First-principles data

crystal  symmetry  system  method  remark  quadrupolar coupling constant CQ of chlorine-35 [MHz]  EFG asymmetry (Vxx − Vyy)/Vzz  integrated spin magnetization in the atom's Voronoi volume [electrons]  l = 0 projected spin population in the atom's PAW sphere [electrons]  spin-up minus spin-down p occupation in the atom's PAW sphere [electrons]  Nd↑ − Nd↓ in the atom's PAW sphere [electrons]
monoclinic ZrO2  P21/c  Cl on O's site next to Ge on Zr's site, charge 0, spin 1/2, on the O site with 3 Zr at a mean 2.09 Å, about C1 symmetry, nucleus: Cl with 1 Ge at 2.43 Å, 2 Zr at 2.44 to 2.53 Å and 2 O at 2.71 to 2.72 Å, part of the defect, 2.43 Å from the atom with the most spin  hybrid DFT (HSE06)  this charge is never the stable one  -12.3  0.65  0.093  0.011  0.051  0.012